Calculations on the band of the antisymmetric N-H stretch of weakly hydrogen-bonded NH2 bonded to Si (5 modes per cell) at the reacting site before the step Mo(CO)6 → Mo(CO)5* + CO on β-Si$_3$N$_4$(0001) (NH$_2$: 6.0 nm⁻², NH: 6.0 nm⁻²) (in-plane cell area of 1.5 nm²) with PBEsol (remark: such values missed their lab check in r2SCAN+rVV10) yield an intensity-weighted band center in the harmonic approximation of 3509 cm⁻¹.
Calculations on the reaction AsH3(g) + H* → AsH2* + H2(g) (exchange with a surface group; the two bonds swap partners) at a surface Si atom on H-covered Si(001)-2×1 (2.36 nm² cell) with ωB97M-V//r²SCAN+rVV10 (remark: not checked against measurements) yield an adsorption energy before reaction (negative if bound) of -0.28 eV, an E$_{rxn}$ (separated products vs. separated reactants) of -0.36 eV, a reaction energy excluding product desorption (separated reactants to adsorbed products) of -0.39 eV and a desorption energy E$_{des}$ (gaseous product) of 0.03 eV.
Calculations on SrTiO$_3$ perovskite (1 Al replacing Ti, 1 H interstitial, 8-f.u. cell) (stress-free P1 cell, most stable ordering found, pseudocubic frame with a ≤ b ≤ c, single-domain state at 0 K, strain held fixed) with r²SCAN+rVV10 with PBEsol's Born charges and ε∞ (remark: this method missed its lab check; a very soft mode makes the permittivity uncertain along one axis; functionals disagree over twofold along one direction; the cell is polar, so this may be a frozen ferroelectric's response; omits the quantum motion that keeps real SrTiO3 non-polar) yield a directionally averaged static relative permittivity ε$_r$ of 254, a static relative permittivity along the a axis of 120, a static ε$_r$ along b of 121 and a c-axis static κ of 520.
Calculations on gaseous IrHCl (name: chlorohydridoiridium) with PBE0-D3(BJ)//ωB97X-D3(BJ) yield a relative electronic energy of the quartet state (doublet = 0) of 0.25 eV.
With r2SCAN, we obtain for Al,Gd-codoped polar orthorhombic (Pca2_1) ZrO$_2$ with Al on 3.12% and Gd on 3.12% of the cation sites and compensating vacancies on 1.56% of the O sites (unstressed, disorder represented by a single Zr$_{30}$AlGdO$_{63}$ quasirandom cell) a mean static dielectric constant at fixed strain of 26.3, an ε$_{11}$^S (static, a = long axis) of 21.0, a low-frequency dielectric constant along [010], clamped cell of 28.1 and an ε$_{33}$^S (static, polar axis c) of 29.9.
Calculations on CCHCHCO adsorbed on the Ir(211) surface with r²SCAN+rVV10//rev-vdW-DF2 (remark: the same calculation in rev-vdW-DF2 missed its lab check) yield a ΔE$_{form}$ with CH$_4$, H$_2$O and H$_2$ gases as the energy reference of 4.10 eV.
With HSE06 on r²SCAN+rVV10 geometries, we obtain for tetragonal (P42/nmc) ZrO2 with Y on 3.12% of the cation sites and F on 1.56% of the anion sites (stress-free, one quasi-random Zr31YO63F cell) (remark: not checked against measurements) a calculated VBM–CBM gap (counting any defect levels) of 5.69 eV.
Calculations on the isolated neutral Na–Al diatomic system (lowest-energy electronic solution found, classical scattering integral over the repulsive part of the pair potential, energy as E$_{CM}$) with scalar-relativistic r²SCAN (remark: not checked against measurements) yield a cross section for momentum transfer at an energy of 100 eV of 2.31 Å², a cross section for momentum transfer at an energy of 300 eV of 1.31 Å², a cross section for momentum transfer at an energy of 1000 eV of 0.529 Å² and a cross section for momentum transfer at an energy of 3000 eV of 0.210 Å².
Calculations on a Si atom (bonded to O and 3 C) of gaseous ethoxytrimethylsilane (SiMe3(OEt)) (molecule in isolation) with r²SCAN on r²SCAN+rVV10 geometries yield a ground-state QTAIM charge of Si of 2.90 e and a net Bader charge of the core-ionized silicon atom, core-hole charge included of 2.25 e.
Calculations on SrPd$_5$ in P6/mmm (DFT-r2SCAN optimised crystal structure) with LAK yield a (ρ₀λ)_a, constant mean free path of 13.6 ×10⁻¹⁶ Ω m², a (ρ₀λ)_c, constant mean free path of 7.51 ×10⁻¹⁶ Ω m² and a ρλ (constant λ, from direction-averaged σ) of 10.7 ×10⁻¹⁶ Ω m².
With HSE06//r²SCAN+rVV10, we obtain for Al$_2$O$_3$ (amorphous, initially bare) after 2-for-1 substitution of F for O at 0.9 O sites per square nanometer (surface area of 1.11 nm² per cell) (remark: a rebuilt layer, which a real surface needn't reach; one patch of a glass that a learned potential made; the slab may be too thin) an E$_{HOMO}$ of the slab's top half (vs. vacuum level) of -7.88 eV and an E$_{LUMO}$ − E$_{vac}$ for the upper half of the slab of -2.46 eV.
With ωB97M-V/C-PCM//B3LYP-D4, we obtain for the aqueous cleavage of the Si-N bond of Si(NH2)2F-NHSiH3 (a cluster model of silicon nitride) by OH⁻ (4 further explicit waters, etchant at 1 mol/L, associative path) (remark: this method missed its lab check; the change with temperature is unreliable; ωB97M-V's Si-N barriers are far below those from measured etch rates) a common logarithm of the transition-state theory (TST) rate per bond per second in 1 molar etchant at 80 °C of 2.6.
Calculations on Sn on Ga's site next to a vacancy of Ga in wurtzite GaN in P63mc (net spin 1 μB at charge -1 and 0 μB at charge -2) with HISS (remark: such values missed their lab check) yield an emission FWHM at 0 K for electron capture in charge state -1 of 0.46 eV and a full width at half maximum of the emission band at 0 K for hole capture at charge -2 of 0.44 eV.
With ωB97M-V//ωB97X-D3(BJ), we obtain for gaseous MoOCl(NEt2) (name: chloro(diethylamido)oxomolybdenum) (remark: not checked against measurements; a ground state's spin is unsure; spin-contaminated) a vertical IP of 7.92 eV.
With scalar-relativistic MP2, we obtain for the isolated neutral Al–Ga diatomic system (lowest-energy state found, with respect to the isolated atoms) (remark: not checked against measurements) a two-body interaction energy at 1.1 Å separation of 41.64 eV, a two-body interaction energy at 1.2 Å separation of 28.18 eV, a two-body interaction energy at 1.3 Å separation of 19.26 eV, a two-body interaction energy at 1.4 Å separation of 13.13 eV, a two-body interaction energy at 1.5 Å separation of 8.800 eV and a two-body interaction energy at 1.6 Å separation of 5.473 eV.
Calculations on OH on amorphous SiO$_2$ with 4.1 Si-CH$_3$ groups/nm² (non-dissociative adsorption, θ = 0.69 nm⁻²) with rev-vdW-DF2//r²SCAN+rVV10 (remark: not checked against measurements; one small patch, and a learned potential made the glass; at best metastable, as a reacted form is lower in r2SCAN+rVV10; a bond of the surface opens) yield an E$_{slab}$+ads − E$_{slab}$ − E$_{ads}$,free of -1.48 eV.